First-principles data

Task: estimate the r2SCAN+rVV10 on rev-vdW-DF2 geometries result for an ordered monolayer of the phosphonic acid C18H39O3P (R-PO(OH)2 → RPO3H* + H*, R = octadecyl, H* on a surface anion) on α-Al$_{2}$O$_{3}$ (surface orientation (0001), no adsorbates) (2.56 molecules/nm², 1 per cell) (remark: not checked against measurements; protons moved, so the layer isn't quite the equation's product; includes a rearrangement of the surface).
Answer: average reaction energy per adsorbate (uncoated surface and gas as reference, negative = favourable) -5.91 eV

Q: What does BEEF-vdW on rev-vdW-DF2 geometries give for an ordered monolayer of the alkyne C14H26 (R-C≡CH → RCC* + ½ H2, R = dodecyl) on bare W(110) substrate (3.54 molecules/nm², 1 per cell) (remark: not checked against measurements)?
A: The average reaction energy per adsorbate (uncoated surface and gas as reference, negative = favourable) is -4.18 eV and the bare-surface work function Φ$_{0}$ is 5.06 eV.

Task: estimate the r2SCAN+rVV10 on rev-vdW-DF2 geometries result for an ordered monolayer of the phosphonic acid C6H7O3P (R-PO(OH)2 → RPO3H* + ½ H2, R = phenyl) on bare Au(111) substrate (3.43 molecules/nm², 1 per cell) (remark: not checked against measurements; without the herringbone reconstruction).
Answer: average reaction energy per adsorbate (uncoated surface and gas as reference, negative = favourable) -0.79 eV and bare-surface work function Φ$_{0}$ 5.26 eV

Task: estimate the rev-vdW-DF2 result for an ordered monolayer of the thiol C18H38S (R-SH → RS* + H*, R = octadecyl, H* on a surface anion) on bare monoclinic HfO2(001) (2.53 molecules per nm², 2 per cell) (remark: not checked against measurements; includes a rearrangement of the surface).
Answer: average reaction energy per adsorbate (uncoated surface and gas as reference, negative = favourable) -2.96 eV and SAM formation energy per area vs the unfunctionalized surface and gas-phase precursor (favorable when negative) -7.5 eV/nm²

Task: estimate the BEEF-vdW on rev-vdW-DF2 geometries result for an ordered monolayer of the amine C4H11N (R-NH2 → RNH2*, R = butyl) on bare Cu(100) substrate (4.51 molecules/nm², 2 per cell) (remark: not checked against measurements; not every molecule is bonded to the surface).
Answer: average reaction energy per adsorbate (uncoated surface and gas as reference, negative = favourable) -0.68 eV

Task: estimate the BEEF-vdW on rev-vdW-DF2 geometries result for an ordered monolayer of the thiol C4H10S (R-SH → RS* + ½ H2, R = butyl) on pristine TiN(100) (3.2 molecules/nm², 2 per cell) (remark: not checked against measurements).
Answer: average reaction energy per adsorbate (uncoated surface and gas as reference, negative = favourable) -1.16 eV and bare-surface work function Φ$_{0}$ 3.14 eV

Q: What does optB88-vdW on rev-vdW-DF2 geometries give for an ordered monolayer of the sulfonic acid C12H26O3S (R-SO3H → RSO3* + ½ H2, R = dodecyl) on bare Co(0001) substrate (3.17 molecules/nm², 1 per cell) (remark: not checked against measurements)?
A: The average reaction energy per adsorbate (uncoated surface and gas as reference, negative = favourable) is -2.65 eV.

Task: estimate the r2SCAN+rVV10 on rev-vdW-DF2 geometries result for an ordered monolayer of the phosphonic acid C8H19O3P (R-PO(OH)2 → RPO3H* + H*, R = octyl, H* on a surface anion) on adsorbate-free anatase TiO$_{2}$(101) (2.58 molecules/nm², 1 per cell) (remark: not checked against measurements).
Answer: average reaction energy per adsorbate (uncoated surface and gas as reference, negative = favourable) -3.07 eV

Q: What does optB88-vdW on rev-vdW-DF2 geometries give for an ordered monolayer of the thiol C2H6S (R-SH → RS* + ½ H2, R = ethyl) on bare Ta(110) substrate (4.35 molecules/nm², 1 per cell) (remark: not checked against measurements)?
A: The average reaction energy per adsorbate (uncoated surface and gas as reference, negative = favourable) is -2.84 eV.

Task: estimate the rev-vdW-DF2 result for an ordered monolayer of the alkyne C20H38 (Si-H* + R-C≡CH → Si-CH=CHR*, R = octadecyl) on H–Si(100)-2×1 (two H per dimer, one on each Si) (3.38 molecules/nm², 2 per cell) (remark: not checked against measurements).
Answer: average reaction energy per adsorbate (uncoated surface and gas as reference, negative = favourable) -3.48 eV and SAM formation energy per area vs the unfunctionalized surface and gas-phase precursor (favorable when negative) -11.8 eV/nm²

Task: estimate the rev-vdW-DF2 result for an ordered monolayer of the sulfonic acid C6H6O3S (R-SO3H → RSO3* + H*, R = phenyl, H* on a surface anion) on pristine Cu$_{2}$O(111) (3.23 molecules/nm², 1 per cell) (remark: not checked against measurements; a non-stoichiometric surface may be more stable; includes a rearrangement of the surface).
Answer: average reaction energy per adsorbate (uncoated surface and gas as reference, negative = favourable) -2.30 eV and SAM formation energy per area vs the unfunctionalized surface and gas-phase precursor (favorable when negative) -7.4 eV/nm²

Q: What does r2SCAN+rVV10 on rev-vdW-DF2 geometries give for an ordered monolayer of the amine C18H39N (R-NH2 → RNH2*, R = octadecyl) on bare Mo(110) substrate (3.58 molecules/nm², 1 per cell) (remark: not checked against measurements)?
A: The average reaction energy per adsorbate (uncoated surface and gas as reference, negative = favourable) is -2.75 eV and the bare-surface work function Φ$_{0}$ is 4.76 eV.

Q: What does BEEF-vdW on rev-vdW-DF2 geometries give for an ordered monolayer of the carboxylic acid C12H24O2 (R-COOH → RCOO* + H*, R = undecyl, H* on a surface anion) on bare (001)-oriented monoclinic WO$_{3}$ surface (3.69 molecules/nm², 2 per cell) (remark: not checked against measurements; protons moved, so the layer isn't quite the equation's product)?
A: The average reaction energy per adsorbate (uncoated surface and gas as reference, negative = favourable) is -1.59 eV.

Q: What does BEEF-vdW on rev-vdW-DF2 geometries give for an ordered monolayer of the phosphonic acid C12H27O3P (R-PO(OH)2 → RPO3* + H2, R = dodecyl) on bare Ru(0001) substrate (3.17 molecules/nm², 1 per cell) (remark: not checked against measurements)?
A: The average reaction energy per adsorbate (uncoated surface and gas as reference, negative = favourable) is -2.06 eV and the bare-surface work function Φ$_{0}$ is 5.23 eV.